DFT results

r2SCAN run on gallium arsenide GaAs, Li-Zn pair (Li_i–Zn_Ga), charge 0, C2v symmetry, local vibrational mode: the 3rd highest of 3 finished: kinetic energy distribution (KED) fraction for the Li atom in the defect = 0.85, normalized kinetic energy distribution (KED) weight in the mode for a neighboring As atom 2.53 Å away from the defect's Li = 0.05, normalized kinetic energy distribution (KED) weight in the mode for a neighboring As atom 2.52 Å away from the defect's Li = 0.04, tilt of the defect Li atom's oscillation direction away from ⟨110⟩ = 8 degrees
r2SCAN run on gallium nitride GaN, F-P pair (F_i–P_N), charge +1, Cs symmetry, local vibrational mode: the highest of 4, shared by the defect's F and P (remark: may lie within the host's longitudinal optical band) finished: kinetic energy distribution (KED) fraction for the F atom in the defect = 0.49, kinetic energy distribution (KED) fraction for the P atom in the defect = 0.16, mode kinetic energy fraction on the larger contributor of 2 nearby N atoms = 0.12, mode kinetic energy fraction on the smaller contributor of 2 nearby N atoms = 0.11, angle between the c axis and the displacement of the defect F atom = 20 degrees
r2SCAN run on α-Al2O3, vacancy-C pair (VO–CO), charge -1, C1 symmetry, local vibrational mode: the highest of 2 finished: kinetic energy distribution (KED) fraction for the C atom in the defect = 0.82, normalized kinetic energy distribution (KED) weight in the mode for a neighboring Al atom 1.85 Å away from the defect's C = 0.08, normalized kinetic energy distribution (KED) weight in the mode for a neighboring Al atom 1.88 Å away from the defect's C = 0.03, angle between the c axis and the displacement of the defect C atom = 45 degrees
r2SCAN run on polar orthorhombic HfO2 [Pca21], H-La pair (H_i–La_Hf), charge -2, C1 symmetry, local vibrational mode: the highest of 3 finished: kinetic energy distribution (KED) fraction for the H atom in the defect = 0.98
r2SCAN run on zinc-blende Si0.5Ge0.5, O-vacancy pair (O_i–Vac_Ge), an ordered alloy, charge 0, C2v symmetry, local vibrational mode: the 4th highest of 5, mostly of atoms other than the defect's O finished: kinetic energy fraction of the mode localized on the larger contributor of the 2 Si neighbors at 1.69 Å from the defect O = 0.39, lesser of the fractional contributions to the mode kinetic energy from the 2 Si neighbours 1.69 Å away from the O of the defect = 0.25, fraction of the mode's kinetic energy on a nearby Ge atom (largest contribution among 4 such atoms) = 0.04, normalized kinetic energy distribution (KED) weight of the Ge atom contributing 2nd most to the mode out of 4 nearby = 0.04, fraction of the mode's kinetic energy on a nearby Ge atom (3rd largest contribution among 4 such atoms) = 0.03, fraction of the mode's kinetic energy on a nearby Ge atom (4th largest contribution among 4 such atoms) = 0.03
r2SCAN run on zinc oxide ZnO, vacancy-N pair (VO–NO), charge +2, Cs symmetry, local vibrational mode: the only one finished: kinetic energy distribution (KED) fraction for the N atom in the defect = 0.88, kinetic energy fraction of the mode localized on a Zn neighbor at 1.87 Å from the defect N = 0.06, kinetic energy fraction of the mode localized on a Zn neighbor at 1.93 Å from the defect N = 0.03, angle between the c axis and the displacement of the defect N atom = 39 degrees
r2SCAN run on bixbyite In2O3, Si-N pair (SiIn–NO), charge +4, C1 symmetry, local vibrational mode: the 6th highest of 6 found about its light atoms (remark: the defect has a further local mode, which wasn't calculated; may lie within the host's longitudinal optical band) finished: kinetic energy distribution (KED) fraction for the N atom in the defect = 0.32, normalized kinetic energy distribution (KED) weight in the mode for a neighboring O atom 1.49 Å away from the defect's N = 0.21, kinetic energy distribution (KED) fraction for the Si atom in the defect = 0.17, kinetic energy fraction of the mode localized on an O atom near the defect = 0.06, normalized kinetic energy distribution (KED) weight in the mode for a neighboring O atom 1.65 Å away from the defect's Si = 0.04, tilt of the defect N atom's oscillation direction away from ⟨111⟩ = 13 degrees
r2SCAN run on aluminum nitride AlN, Ge-B pair (GeAl–BAl), charge +1, Cs symmetry, local vibrational mode: the highest of 2, mostly of atoms other than the defect's B, in a phonon gap finished: fractional contribution to the mode's kinetic energy from the larger contributor of 2 nitrogen atoms 1.65 Å from the defect's boron = 0.13, normalized kinetic energy distribution (KED) weight in the mode for a neighboring N atom 1.64 Å away from the defect's B = 0.12, kinetic energy distribution (KED) fraction for the B atom in the defect = 0.10, KE(N)/KE(mode) for N at 1.65 Å from defect B (lower ratio of 2 such atoms) = 0.09, kinetic energy fraction of the mode localized on a N atom near the defect = 0.09, normalized kinetic energy distribution (KED) weight in the mode for a neighboring N atom 1.79 Å away from the defect's B = 0.02